Calculated properties

orthorhombic V5Au (space group Cmmm), Ag substitutional on Au (Ag_Au), site fraction 1/4 | WC (remark: doubtful: it includes the strain energy of another functional's geometry) | substitution energy E_sub: 1.1 eV
tetragonal Ga3PAsSb (space group P-4m2), Bi substitutional on As (Bi_As), site fraction 1/4 | DFT-LDA (remark: doubtful: it includes the strain energy of another functional's geometry) | substitution energy E_sub: 0.9 eV
monoclinic Ga7PAs2Sb4 (space group Cm), Se substitutional on As (Se_As) (site 2 of 2), site fraction 1/6 | r²SCAN+SOC (remark: doubtful: it includes the strain energy of another functional's geometry) | substitution energy E_sub: 0.2 eV
Mn5Si3-type V5Si3, Nb substitutional on vanadium (Nb_V) (15-fold site), site fraction 1/20 | PET-OMat-S (machine-learned potential) | substitution energy E_sub: -0.2 eV
tetragonal CuInSiTe4 (space group I-4), S substitutional on Te (S_Te), site fraction 1/20 | PET-OMAD-S (machine-learned potential) | substitution energy E_sub: -0.7 eV
trigonal GaAl7Sb8 (space group P3m1), Ti substitutional on Al (Ti_Al) (site 3 of 7), site fraction 1/21 | DFT-LDA (remark: doubtful: it includes the strain energy of another functional's geometry) | substitution energy E_sub: 1.4 eV
Hf2Pt3Ni3 (space group P63/mmc), Ti substituting for Hf (site 2 of 2), 1 in 12 | SevenNet-0 (machine-learned potential) | substitution energy E_sub: 0.5 eV
ScRhGe (space group Pnma), Ti substituting for Sc, 1 in 8 | HSE06 hybrid DFT | substitution energy E_sub: 0.9 eV